Simulation summary

[GGA-PBEsol] intermetallic Mg₅Cu in P6̄2m: intrinsic resistivity at 300 K = 6.3 uOhm cm